First-principles data

| formula | symmetry | case | method | remark | isotropic part of the ¹⁷O hyperfine tensor [MHz] | ¹⁷O anisotropic hfi parameter (A∥ − a)/2 [MHz] | ¹⁷O CQ [MHz] | Voronoi spin population of the atom [electrons] |
|---|---|---|---|---|---|---|---|---|
| monoclinic ZrO2 | P21/c, no. 14 | Pb at the Zr position (PbZr), charge -1, spin 1/2, about C1 symmetry, nucleus: O with 2 Zr at 2.00 to 2.10 Å and 1 Pb at 2.19 Å, 2.19 Å from the atom with the most spin | DD-PBE0 on HSE06 geometries | this charge is never the stable one | -60.8 | -14.9 | -2.78 | 0.093 |
| theta-Al2O3 | - | Ga-Si pair (GaAl–SiAl), charge 0, spin 1/2, on the Al site with 4 O at a mean 1.77 Å and the Al site with 4 O at a mean 1.77 Å, about C1 symmetry, nucleus: O with 1 Si at 1.72 Å and 3 Al at 1.99 to 2.13 Å, 1.72 Å from the atom with the most spin | DD-PBE0 on HSE06 geometries | this charge is never the stable one | -84.1 | -7.41 | -3.41 | 0.062 |